Calculated properties

CuAu-I ordered GaInAs2 (P-4m2), Ti_Ga defect, net spin 0 μB at charge +1 and 1 μB at charge 0
functional: r²SCAN
remark: one charge would lose its carrier to a band; such values missed their lab check
relaxation energy in charge state +1, from the equilibrium geometry of charge state 0: 0.12 eV
HR factor, q = +1, starting at the q = 0 geometry: 5.4
effective vibrational quantum ħΩ at charge +1 along the generalized coordinate Q between charge states +1 and 0: 20 meV
relaxation energy in charge state 0, from the equilibrium geometry of charge state +1: 0.12 eV
HR factor, q = 0, starting at the q = +1 geometry: 5.4
effective vibrational quantum ħΩ at charge 0 along the generalized coordinate Q between charge states +1 and 0: 20 meV

gallium monoarsenide, As_i defect, net spin 0 μB at charge +1 and 1 μB at charge 0, in a metastable form at charge 0
functional: r²SCAN
remark: from an extrapolated curve; such values missed their lab check
relaxation energy in charge state 0, from the equilibrium geometry of charge state +1: 0.60 eV

bixbyite indium sesquioxide, (Zn_In–V_In) defect complex, on the In site with 6 O neighbours at a mean 2.18 Å and the In site with 6 O neighbours at a mean 2.19 Å, net spin 2 μB at charge 0 and 1 μB at charge -1
functional: DD-r2SCAN
remark: from an extrapolated curve; such values missed their lab check
relaxation energy in charge state -1, from the equilibrium geometry of charge state 0: 1.90 eV
HR factor, q = -1, starting at the q = 0 geometry: 59

4H-carborundum, (F_C–F_i) defect complex, on the quasi-cubic site of C, net spin 1 μB at charge +1 and 0 μB at charge 0
functional: HISS
remark: such values missed their lab check
relaxation energy in charge state +1, from the equilibrium geometry of charge state 0: 0.15 eV
HR factor, q = +1, starting at the q = 0 geometry: 2.1
effective vibrational quantum ħΩ at charge +1 along the generalized coordinate Q between charge states +1 and 0: 48 meV
relaxation energy in charge state 0, from the equilibrium geometry of charge state +1: 0.15 eV
HR factor, q = 0, starting at the q = +1 geometry: 2.0
effective vibrational quantum ħΩ at charge 0 along the generalized coordinate Q between charge states +1 and 0: 45 meV

C (Fd-3m), Be on C's site next to O on C's site, net spin 0 μB at charge 0 and 1 μB at charge -1
functional: DD-r2SCAN
remark: such values missed their lab check
relaxation energy in charge state 0, from the equilibrium geometry of charge state -1: 0.71 eV
HR factor, q = 0, starting at the q = -1 geometry: 11
effective vibrational quantum ħΩ at charge 0 along the generalized coordinate Q between charge states 0 and -1: 67 meV
relaxation energy in charge state -1, from the equilibrium geometry of charge state 0: 1.43 eV
HR factor, q = -1, starting at the q = 0 geometry: 17
effective vibrational quantum ħΩ at charge -1 along the generalized coordinate Q between charge states 0 and -1: 84 meV

α-Al2O3 (R-3c), Pt on Al's site, net spin 0 μB at charge +1 and 1 μB at charge 0
functional: r²SCAN
remark: such values missed their lab check
relaxation energy in charge state +1, from the equilibrium geometry of charge state 0: 1.50 eV
HR factor, q = +1, starting at the q = 0 geometry: 21
effective vibrational quantum ħΩ at charge +1 along the generalized coordinate Q between charge states +1 and 0: 63 meV
relaxation energy in charge state 0, from the equilibrium geometry of charge state +1: 1.57 eV
HR factor, q = 0, starting at the q = +1 geometry: 24
effective vibrational quantum ħΩ at charge 0 along the generalized coordinate Q between charge states +1 and 0: 58 meV

monoclinic hafnium dioxide, (H_i–O_i) defect complex, net spin 1 μB at charge +2 and 0 μB at charge +1, in a metastable form at charge +2
functional: HISS
remark: the pair isn't bound at some charges; one charge is only metastable; from an extrapolated curve; such values missed their lab check
relaxation energy in charge state +1, from the equilibrium geometry of charge state +2: 1.45 eV
HR factor, q = +1, starting at the q = +2 geometry: 44

beta-gallia (C2/m), (H_i–O_i) defect complex, net spin 1 μB at charge 0 and 0 μB at charge -1, in a metastable form at charge 0
functional: DD-r2SCAN
remark: one charge is never the lowest (negative U); such values missed their lab check
relaxation energy in charge state 0, from the equilibrium geometry of charge state -1: 1.67 eV
HR factor, q = 0, starting at the q = -1 geometry: 59
effective vibrational quantum ħΩ at charge 0 along the generalized coordinate Q between charge states 0 and -1: 25 meV
relaxation energy in charge state -1, from the equilibrium geometry of charge state 0: 2.54 eV
HR factor, q = -1, starting at the q = 0 geometry: 64
effective vibrational quantum ħΩ at charge -1 along the generalized coordinate Q between charge states 0 and -1: 37 meV

hexagonal lanthanum(III) oxide (P-3m1), Cu_La defect, net spin 2 μB at charge +2 and 1 μB at charge +1
functional: HISS
remark: it has rearranged away from the named sites; the same atoms are lower as another defect; such values missed their lab check
relaxation energy in charge state +2, from the equilibrium geometry of charge state +1: 1.11 eV
HR factor, q = +2, starting at the q = +1 geometry: 41
effective vibrational quantum ħΩ at charge +2 along the generalized coordinate Q between charge states +2 and +1: 22 meV
relaxation energy in charge state +1, from the equilibrium geometry of charge state +2: 1.23 eV
HR factor, q = +1, starting at the q = +2 geometry: 43
effective vibrational quantum ħΩ at charge +1 along the generalized coordinate Q between charge states +2 and +1: 24 meV

diamond-cubic Ge (Fd-3m), Bi on Ge's site next to S on Ge's site, net spin 0 μB at charge +1 and 1 μB at charge 0
functional: DD-r2SCAN
remark: it has rearranged away from the named sites; one charge is never the lowest (negative U); from an extrapolated curve; such values missed their lab check
relaxation energy in charge state 0, from the equilibrium geometry of charge state +1: 0.17 eV
HR factor, q = 0, starting at the q = +1 geometry: 20

indium gallium zinc oxide (P2/m), (Hf_In–V_Ga) defect complex, with its cations ordered, on the In site with 6 O neighbours at a mean 2.19 Å, net spin 1 μB at charge +1 and 2 μB at charge 0, in a metastable form at charge +1
functional: HSE
remark: may be a broken-symmetry spin state; one charge is never the lowest (negative U); from an extrapolated curve; such values missed their lab check
relaxation energy in charge state +1, from the equilibrium geometry of charge state 0: 0.80 eV
HR factor, q = +1, starting at the q = 0 geometry: 26

cubic Y2O3 (Ia-3), Si on Y's site, on the Y site with 6 O neighbours at a mean 2.28 Å, net spin 0 μB at charge +1 and 1 μB at charge 0
functional: r²SCAN
remark: one charge is never the lowest (negative U); from an extrapolated curve; such values missed their lab check
relaxation energy in charge state 0, from the equilibrium geometry of charge state +1: 0.88 eV
HR factor, q = 0, starting at the q = +1 geometry: 23

aluminium nitride, Mo_Al defect, net spin 1 μB at charge +2 and 2 μB at charge +1
functional: HSE
remark: such values missed their lab check
relaxation energy in charge state +2, from the equilibrium geometry of charge state +1: 0.77 eV
HR factor, q = +2, starting at the q = +1 geometry: 11
effective vibrational quantum ħΩ at charge +2 along the generalized coordinate Q between charge states +2 and +1: 63 meV
relaxation energy in charge state +1, from the equilibrium geometry of charge state +2: 0.78 eV
HR factor, q = +1, starting at the q = +2 geometry: 11
effective vibrational quantum ħΩ at charge +1 along the generalized coordinate Q between charge states +2 and +1: 61 meV

rutile (titanium(IV) oxide), Mo_Ti defect, net spin 1 μB at charge +1 and 2 μB at charge 0
functional: HISS
remark: depends on the cell's size; such values missed their lab check
relaxation energy in charge state +1, from the equilibrium geometry of charge state 0: 1.03 eV
HR factor, q = +1, starting at the q = 0 geometry: 23
effective vibrational quantum ħΩ at charge +1 along the generalized coordinate Q between charge states +1 and 0: 38 meV
relaxation energy in charge state 0, from the equilibrium geometry of charge state +1: 1.08 eV
HR factor, q = 0, starting at the q = +1 geometry: 26
effective vibrational quantum ħΩ at charge 0 along the generalized coordinate Q between charge states +1 and 0: 35 meV

elemental silicon, (Al_Si–Ga_Si) defect complex, net spin 0 μB at charge 0 and 1 μB at charge -1
functional: DD-r2SCAN
remark: such values missed their lab check
relaxation energy in charge state 0, from the equilibrium geometry of charge state -1: 0.16 eV
HR factor, q = 0, starting at the q = -1 geometry: 8.2
effective vibrational quantum ħΩ at charge 0 along the generalized coordinate Q between charge states 0 and -1: 19 meV
relaxation energy in charge state -1, from the equilibrium geometry of charge state 0: 0.26 eV
HR factor, q = -1, starting at the q = 0 geometry: 8.9
effective vibrational quantum ħΩ at charge -1 along the generalized coordinate Q between charge states 0 and -1: 29 meV

indium monophosphide, Rh_In defect, net spin 0 μB at charge +2 and 1 μB at charge +1
functional: HISS
remark: such values missed their lab check
relaxation energy in charge state +2, from the equilibrium geometry of charge state +1: 0.21 eV
HR factor, q = +2, starting at the q = +1 geometry: 13
effective vibrational quantum ħΩ at charge +2 along the generalized coordinate Q between charge states +2 and +1: 15 meV
relaxation energy in charge state +1, from the equilibrium geometry of charge state +2: 0.23 eV
HR factor, q = +1, starting at the q = +2 geometry: 13
effective vibrational quantum ħΩ at charge +1 along the generalized coordinate Q between charge states +2 and +1: 17 meV

MgO (Fm-3m), Co on Mg's site, net spin 3 μB at charge 0 and 2 μB at charge -1
functional: r²SCAN
remark: such values missed their lab check
relaxation energy in charge state 0, from the equilibrium geometry of charge state -1: 1.17 eV
HR factor, q = 0, starting at the q = -1 geometry: 15
effective vibrational quantum ħΩ at charge 0 along the generalized coordinate Q between charge states 0 and -1: 72 meV
relaxation energy in charge state -1, from the equilibrium geometry of charge state 0: 1.16 eV
HR factor, q = -1, starting at the q = 0 geometry: 15
effective vibrational quantum ħΩ at charge -1 along the generalized coordinate Q between charge states 0 and -1: 71 meV

hafnium zirconate (Pc), Ge_Hf defect, net spin 0 μB at charge 0 and 1 μB at charge -1
functional: DD-r2SCAN
remark: one charge is never the lowest (negative U); from an extrapolated curve; such values missed their lab check
relaxation energy in charge state -1, from the equilibrium geometry of charge state 0: 2.01 eV

hafnon (hafnium(IV) silicate), Fe_Hf defect, net spin 7 μB at charge +1 and 6 μB at charge 0, in a metastable form at charge 0
functional: DD-r2SCAN
remark: from an extrapolated curve; such values missed their lab check
relaxation energy in charge state +1, from the equilibrium geometry of charge state 0: 1.37 eV
HR factor, q = +1, starting at the q = 0 geometry: 38

rhombohedral AlLaO$_{3}$, bismuth on the aluminum site, overall spin moment 0 μB when the defect charge is +2, 1 μB when it is +1
functional: HISS
remark: one charge is never the lowest (negative U); such values missed their lab check
relaxation energy in charge state +2, from the equilibrium geometry of charge state +1: 1.44 eV
HR factor, q = +2, starting at the q = +1 geometry: 21
effective vibrational quantum ħΩ at charge +2 along the generalized coordinate Q between charge states +2 and +1: 66 meV
relaxation energy in charge state +1, from the equilibrium geometry of charge state +2: 1.58 eV
HR factor, q = +1, starting at the q = +2 geometry: 24
effective vibrational quantum ħΩ at charge +1 along the generalized coordinate Q between charge states +2 and +1: 65 meV

gallium monophosphide, Ag_Ga defect, net spin 3 μB at charge +1 and 2 μB at charge 0
functional: HSE
remark: the spin is unsure; such values missed their lab check
relaxation energy in charge state +1, from the equilibrium geometry of charge state 0: 0.14 eV
HR factor, q = +1, starting at the q = 0 geometry: 7.8
effective vibrational quantum ħΩ at charge +1 along the generalized coordinate Q between charge states +1 and 0: 16 meV
relaxation energy in charge state 0, from the equilibrium geometry of charge state +1: 0.15 eV
HR factor, q = 0, starting at the q = +1 geometry: 8.0
effective vibrational quantum ħΩ at charge 0 along the generalized coordinate Q between charge states +1 and 0: 17 meV

wurtzite ZnO (P63mc), S on O's site, net spin 0 μB at charge +2 and 1 μB at charge +1
functional: HISS
remark: one charge is never the lowest (negative U); from an extrapolated curve; such values missed their lab check
relaxation energy in charge state +2, from the equilibrium geometry of charge state +1: 2.29 eV
relaxation energy in charge state +1, from the equilibrium geometry of charge state +2: 3.24 eV

beta-Si3N4 (P63/m), C on Si's site, net spin 0 μB at charge -2 and 1 μB at charge -3
functional: DD-r2SCAN
remark: one charge is never the lowest (negative U); such values missed their lab check
relaxation energy in charge state -2, from the equilibrium geometry of charge state -3: 1.80 eV

boron nitride (F-43m), B_i defect, net spin 1 μB at charge 0 and 0 μB at charge -1
functional: r²SCAN
remark: such values missed their lab check
relaxation energy in charge state 0, from the equilibrium geometry of charge state -1: 0.50 eV
HR factor, q = 0, starting at the q = -1 geometry: 3.6
effective vibrational quantum ħΩ at charge 0 along the generalized coordinate Q between charge states 0 and -1: 129 meV
relaxation energy in charge state -1, from the equilibrium geometry of charge state 0: 0.48 eV
HR factor, q = -1, starting at the q = 0 geometry: 3.5
effective vibrational quantum ħΩ at charge -1 along the generalized coordinate Q between charge states 0 and -1: 129 meV